Calculated properties

DFT-r2SCAN run on orthorhombic LaSc2Ge3 (Pnma) finished: ρ = 5.52 g cm⁻³, decomposition energy ΔEd (compound minus competing phases) = 195 meV atom⁻¹, cohesive energy (E_coh) = 4.67 eV atom⁻¹, density of states at the Fermi level = 0.72 per eV per atom
r2SCAN, harmonic run on rhombohedral BaZr(BO3)2 (R-3) finished: lowest zone-center optical phonon frequency from r2SCAN (imaginary modes shown as negative) = 75 1/cm, largest vibrational wavenumber at the Brillouin-zone centre (r2SCAN, LO shift omitted) = 1254 1/cm, minimum r2SCAN phonon frequency at cell-doubling zone-boundary points (negative if imaginary) = 23 1/cm, largest imaginary phonon frequency (r2SCAN, given as negative, 0 if none) = 0 1/cm, max. phonon freq. (r2SCAN) = 1403 1/cm, average phonon frequency (r2SCAN) = 496 1/cm
DFT-r2SCAN run on cubic PoO2 (Fm-3m) finished: ρ = 9.87 g cm⁻³, cohesive energy (E_coh) = 3.63 eV atom⁻¹ [experimental value: density = 8.9 g/cm³]
DFT-r2SCAN run on monoclinic Cs5Ge2TeS6 (C2/m), (11-2) facet finished: valence band maximum below the vacuum level = 3.37 eV
r2SCAN+rVV10 run on Zn2GaO3(NO3) (Ima2) finished: formation enthalpy = -1.27 eV atom⁻¹
DFT-r2SCAN run on hexagonal Ti2N2Se (P6_3/mmc) finished: net spin moment = 0.00 Bohr magnetons per atom
derived from the RPA on the volume (on r2SCAN's orbitals) run on trigonal SrTh2H6 (P-3m1) finished: ρ_RPA = 7.33 g cm⁻³
r2SCAN+rVV10 run on monoclinic Co2FeRuS5 (C2/m) finished: average volume per atom = 15.0 Å³ per atom
DFT-r2SCAN run on Sb2Te3 (Pbcn) finished: ρ = 5.81 g cm⁻³, decomposition energy ΔEd (compound minus competing phases) = 85 meV atom⁻¹, cohesive energy (E_coh) = 2.42 eV atom⁻¹ [experimental value: Sb2Te3 (R-3m): cohesive energy = 2.53 eV per atom (heats of formation); Sb2Te3 (trigonal, R-3m): density = 6.47 g/cm³]
DFT-r2SCAN run on AlHf2O3 (P1) finished: ρ = 9.19 g cm⁻³, decomposition energy ΔEd (compound minus competing phases) = 114 meV atom⁻¹, cohesive energy (E_coh) = 7.00 eV atom⁻¹, density of states at the Fermi level = 0.12 per eV per atom
DFT-r2SCAN run on Ca2MnGeO6 (P21/c) finished: calculated smallest direct gap = 1.60 eV
DFT-r2SCAN run on monoclinic Sc5CS4 (C2/m) finished: average volume per atom = 16.8 Å³ per atom
r2SCAN+U run on tetragonal CaCrO3 (P4/mbm) finished: G-modulus = 116 GPa, tensile modulus = 290 GPa
r2SCAN linear response run on tetragonal Ca2Nd2Cu3O8 (I4/mmm) finished: linear-response magnon bandwidth W = 605 meV, Curie-Weiss temperature from linear response = -306 K, magnon velocity from linear response = 183.1 km/s, T_N^MFA (linear response) = 467 K
DFT-PBEsol run on monoclinic MoCo (P2_1/m), (013) facet finished: γ_surf = 2.97 J/m^2
DFT-r2SCAN run on trigonal LiMgGaAlPbBi (P3) finished: ρ = 6.14 g cm⁻³, decomposition energy ΔEd (compound minus competing phases) = 77 meV atom⁻¹, cohesive energy (E_coh) = 2.66 eV atom⁻¹, density of states at the Fermi level = 0.20 per eV per atom